Calculations on a surface Hf atom (bonded to 6 O, and to Cl of the adsorbate; 1.3 Å below the adsorbate-free surface's top heavy atom) beside reacted SiMe2Cl2 (split into C2H6ClSi (on O) and Cl (on Hf)) on amorphous HfO2 with 6.7 OH per nm² (coverage 0.84 per nm²) with r2SCAN on r2SCAN+rVV10 geometries (remark: one small patch, and a learned potential made the glass; other products may be lower) yield a ground-state Bader charge of Hf of 2.66 e and a Bader charge on Hf in the core-hole state, including the charge of the hole of 2.78 e.